Calculated properties

harmonic transition-state theory on optB88-vdW//rev-vdW-DF2 gives RuOF4* → RuOF3* + F* on Ru(0001) already carrying 23.6 × 10¹⁴ B adatoms/cm² (periodic surface cell of 1.02 square nanometres) (remark: the same calculation in rev-vdW-DF2 missed its lab check on clean surfaces' barriers; it may split as it lands; the layer has a lower arrangement that the search missed; the search may have missed a lower arrangement of the layer; may be too fast, as any rise to the separated fragments isn't counted) a 200 °C forward rate constant, log10(k/s⁻¹) of 10.2, a 300 °C forward rate constant, log10(k/s⁻¹) of 10.6 and a 400 °C forward rate constant, log10(k/s⁻¹) of 10.9.

rev-vdW-DF2 gives the band of the symmetric Ga-N stretch of N bonded to three Ga and Hf (mixed with the skeletal bend at Ga bonded to four N; 2 modes per cell) at the reacting site after the step Hf(NMe2)4 → Hf(NMe2)3* + NMe2* on bare GaN(10-10) (1.0 nm² cell) (remark: the product may have lower forms) a harmonic vibrational frequency (intensity-weighted average) of 429 cm^-1.

HSE06 predicts that a nearest-neighbor Mg_Si–S_O pair in alpha-quartz SiO2 (charge +1, spin 1/2, about C1 symmetry, nucleus: Mg with 4 O at 1.84 to 2.16 Å, part of the defect, 3.45 Å from the atom with the most spin) (remark: this charge is never the stable one; the isotropic part lacks core polarization) has a ²⁵Mg isotropic hyperfine coupling constant of 0.66 MHz and an axial component b of the ²⁵Mg hyperfine tensor (A_∥ = A_iso + 2b) of -0.12 MHz.

PBEsol gives Co randomly substituted for Si in CoSi2 (Fm-3m) (2.9 per 100 lattice sites, i.e. 4% of the Si sublattice, ferromagnetic initialization) a typical Co–Co NN distance of 3.73 Å, a typical distance d(Co–Si) to the closest Si atom of 2.29 Å and a typical Si–Si NN distance of 2.64 Å.